Simulation summary

NPa (space group Fm3̄m, #225) was studied in DFT-PBE, where its formation energy from the elements equals -1.62 eV per atom.
Within DFT (r2SCAN), BaNaSb (space group P4/nmm, #129) is found to have a calculated band-gap energy of 0.80 eV.
Within DFT (r2SCAN), B₂S₄Zn (space group P2₁, #4) is found to have an average volume per atom of 15.9 A^3/atom.
Mn3InC (space group Pm-3m) was studied in DFT-PBEsol, where its average volume per atom equals 11.5 A^3/atom.
GeHf₂O₆ (space group I4₁/a, #88) was studied in DFT (r2SCAN), where its theoretical density equals 9.11 g cm⁻³, its E_hull (compound itself excluded from the hull) equals 22 meV atom⁻¹ and its cohesive energy equals 6.87 eV per atom.
MoS₂ grown at 1100 °C (anion share 0.7) with Nb at a doping level of 10^20.7 cm⁻³ was studied in VASP (PBEsol with hybrid band edges), where its log10 of the p-type carrier density in 1/cm³ equals 20.70, its acceptor energy level equals 0.177 eV and its μ − μ_sat equals 0.197 eV.
Ge: germanium with 1 F and 1 Ge added, in charge state +1, structure 0ec799 was studied in our DFT code (PBEsol), where its energy difference ΔE with respect to the starting configuration equals -0.99 eV.
portlandite (CaH₂O₂) was studied in DD-r2SCANH, where its calculated band-gap energy equals 8.41 eV.
Within DFT (r2SCAN), IrOs₂Re₂ (space group Cmcm, #63) is found to have a theoretical density of 22.03 g cm⁻³, an E_hull (compound itself excluded from the hull) of -4 meV atom⁻¹, a cohesive energy of 7.88 eV per atom and a DOS(EF) of 0.52 per eV per atom.
ScNiAs (space group F-43m) was studied in DFT (r2SCAN), where its calculated band-gap energy equals 0.58 eV.
Within drift-diffusion with the PBEsol/HSE06 barrier, WC on 2.3 nm HfO2 and 0.5 nm SiO2, cap plane with 1 Y, oxygen plane with 3 N is found to have a threshold voltage Vth of 0.366 V.
Hf₅Pt₄Sb(001) surface (space group Pmmn, #59) was studied in r2SCAN+rVV10, where its E_surf equals 0.49 J/m².
Within r2SCAN+rVV10, averaged at 300 K, ZnThTeO6 (space group P312) is found to have a direction-averaged hole mass of 3.52 m0.
HF/TFA (210 °C, 15000 Pa) was studied in PySCF (B3LYP, small basis) (remark: the pressure is the additive's, beside 1,000 Pa of HF), where its additive-assisted transition-state energy on nitride equals -0.44 eV, its relative contribution of the additive-assisted pathway to the total nitride etch rate equals 0.99, its oxide TS energy (with additive) equals 0.11 eV and its log10 selectivity towards nitride equals 3.98.
Within DFT (r2SCAN), B₂O₅Sn (space group C2, #5) is found to have a net magnetic moment μ of 0.00 μB per atom.
Within VASP (PBEsol with hybrid band edges), ZnSe:Na (44% ZnS, [Na] = 10^17 cm⁻³, growth temperature 1000 °C, anion share 0.95) is found to have a log₁₀ of the solubility C_sol in cm⁻³ of 17.95 and a μ − μ_sat of -0.258 eV.
CuFeO₅Sr₂ (space group Pmmm, #47) was studied in r2SCAN+U, where its theoretical density equals 5.53 g cm⁻³, its E_hull (compound itself excluded from the hull) equals 19 meV atom⁻¹ and its DOS(EF) equals 0.10 per eV per atom.
Within VASP (HSE06), NC adsorbed on the Si-terminated 3C-SiC(111) surface at a strain of +1% is found to have an ionisation potential Ip of 10.7 eV and a vacuum level relative to the conduction band minimum of 8.48 eV.
P₂W(061) surface (space group Cmc2₁, #36) was studied in r2SCAN+rVV10, where its E_surf equals 2.11 J/m².
Within DFT (r2SCAN), BaC₄LaNi₂ (space group Amm2, #38) is found to have an average volume per atom of 14.8 A^3/atom.
B19 IrW(101) surface was studied in DFT-PBE, where its work function equals 4.55 eV.
Within r2SCAN+rVV10, Ca₃H₂La₈N₉ (space group C2/m, #12) is found to have an average volume per atom of 17.8 A^3/atom.
CaLu₃N₂O₂ (space group P4/mmm, #123) was studied in DFT-PBE, where its theoretical density equals 9.67 g cm⁻³, its cohesive energy equals 6.18 eV per atom and its DOS(EF) equals 0.15 per eV per atom.
OsPSc (space group P6̄2m, #189) was studied in DFT (r2SCAN), where its net magnetic moment μ equals 0.00 μB per atom.